AlGd3MgS7 [P63, no. 173] was studied in r2SCAN meta-GGA, where its bulk modulus B equals 62 GPa. Within r2SCAN+rVV10, Bi2La4Ni [I4/mmm, no. 139] is found to have a bulk modulus B of 50 GPa. Within r2SCAN+rVV10, C4H12Si [Pnma, no. 62] is found to have a bulk modulus B of 6 GPa. La2Sc2Y5 [P-1, no. 2] was studied in r2SCAN meta-GGA, where its bulk modulus B equals 35 GPa. NiSe2Zr6 [P-62m, no. 189] was studied in r2SCAN meta-GGA, where its bulk modulus B equals 128 GPa. AlAu [Pnma, no. 62] was studied in r2SCAN meta-GGA, where its bulk modulus B equals 117 GPa. Al12CrNi [Amm2, no. 38] was studied in r2SCAN meta-GGA, where its bulk modulus B equals 104 GPa. Within r2SCAN+rVV10, Ag2CuSbTe4 [I-42m, no. 121] is found to have a bulk modulus B of 49 GPa.